bare TiN(100) slab, bis(N,N'-diisopropylacetamidinato)cobalt adsorbed, 1.78 nm² cell, gas at 10 Pa
functional: transition-state theory on rev-vdW-DF2//r2SCAN+rVV10
remark: not checked against measurements; the adsorbed molecule has a nearly broken bond
log10 of the equilibrium fractional coverage by the intact molecule, ignoring reactions (250 °C): 0.0

amorphous HfO2 with 6.7 OH per nm², reaction O-[C3H9Si]* + ZrCp(NMe2)3 → O-Zr(C5H5)(NMe2)2* + [C3H9Si]NMe2 (ZrCp(NMe2)3 = (cyclopentadienyl)tris(dimethylamido)zirconium) at a full inhibitor layer of (dimethylamino)trimethylsilane (bound by SiMe3(NMe2) + H* → SiC3H9* + C2H7N; 2.5 per nm²), 1.19 nm² cell
functional: HSE06-D3(BJ)//r2SCAN+rVV10
remark: not checked against measurements; a spectator ligand has slipped on or left its metal; one patch of a glass that a learned potential made
reaction energy (from the separated reactants to the adsorbed products): 0.78 eV

amorphous SiO2 with 4.1 OH per nm², reaction O-H* + Ni(dmap)2 → O-Ni(dmap)* + Hdmap (Ni(dmap)2 = bis(1-dimethylamino-2-propoxo)nickel), 1.45 nm² cell
functional: r2SCAN+rVV10
remark: a structure isn't fully relaxed; an unconfirmed saddle; its electronic state is in doubt; one patch of a glass that a learned potential made; the slab has a lower form
Bader charge of the reacting H atom at the transition state: 0.66 e
Bader charge of the reacting Ni atom at the transition state: 1.05 e
Bader charge of the reacting N atom at the transition state: -1.05 e

clean (110) surface of tungsten, reaction [C6H6N]* + HfI4 → I* + [C6H6N]HfI3* at a full inhibitor layer of aniline (bound by aniline → C6H6N* + ½ H2; 2.7 per nm²), 1.48 nm² cell, gas at 10 Pa
functional: transition-state theory on optB88-vdW//r2SCAN+rVV10
remark: not checked against measurements; from a constrained structure, not a true saddle; the top may be a constrained point on the way into the layer; with estimated vibrations
Arrhenius activation energy of the reaction from the adsorbed state (250 °C): 0.26 eV
log10 of the rate constant of the reaction from the adsorbed state in s⁻¹ (250 °C): 10.6
log10 of the reverse rate constant in s⁻¹ (250 °C): 7.1
log10 of the forward rate per site in s⁻¹, ignoring the reverse reaction (250 °C): 3.9